- SiHCl2 on the Si-terminated (111) surface of NiSi2 precovered with 15.6 Ni/nm², simulation cell of 1.15 nm² in the surface plane: rev-vdW-DF2 shortest Cl–Ni bond length between adsorbate and surface 2.35 Å, shortest Si–Ni bond length between adsorbate and surface 2.26 Å, shortest H–Ni bond length between adsorbate and surface 1.62 Å, Cl–Si bond length in the adsorbate 2.17 Å, Si–H bond length in the adsorbate 1.66 Å